First-principles data

When the (100) face of tetragonal SrPd2GaSn intermetallic [P4/nmm, no. 129] (4.6 Å thick layer) is calculated with LDA, the calculated band gap is 0.0 eV.